Simulation summary

Crystal  Symmetry  Method  Result
Bi₂Pd₆Si  Immm  r²SCAN  n(Pd 4d) per atom summed over filled states 9.3; centroid of the occupied Pd 4d PDOS (EF = 0) -3.26 eV; n(Si 3p) per atom summed over filled states 2.7; centroid of the occupied Si 3p PDOS (EF = 0) -4.55 eV; n(Bi 6s) per atom summed over filled states 1.8; centroid of the occupied Bi 6s PDOS (EF = 0) -11.38 eV
LaNiPtGa2  P4/nmm  r²SCAN  n(Pt 5d) per atom summed over filled states 8.9; centroid of the occupied Pt 5d PDOS (EF = 0) -3.62 eV; n(Ga 4s) per atom summed over filled states 1.2; centroid of the occupied Ga 4s PDOS (EF = 0) -6.76 eV; n(Ga 4p) per atom summed over filled states 2.2; centroid of the occupied Ga 4p PDOS (EF = 0) -3.00 eV